First-principles data

Task: estimate the r²SCAN result for Zr3Ir2Au4 (space group C2/m).
Answer: calculated band gap 0.0 eV

Task: estimate the RPBE result for PuMo6S8 (11-20) (space group R-3).
Answer: CO adsorption energy (RPBE) -1.00 eV